Ba3ZrTi2O9 [Pmm2], -2% uniaxial strain along [001]
functional: r2SCAN
volume: 13.5 Å^3/atom

Cd2ZnI6 [P-3m1]
functional: LDA
volume: 32.3 Å^3/atom